Ag at the Σ5 (310)[001] symmetric tilt grain boundary in fcc Cu, most stable site, one solute atom per 0.81 nm² by r2SCAN → shortest Ag-Cu distance from the solute 2.66 Å, Bader charge of the Ag solute -0.03 e, Voronoi volume of the Ag solute 14.8 Å³